Computed values

We ran PET-OMAD-S (machine-learned potential) on La<sub>4</sub>BiAsPTe (No. 10) and found that its energy of mixing from La4BiAs2Te and La4BiP2Te in the P2/m structure is 1.364 meV/atom.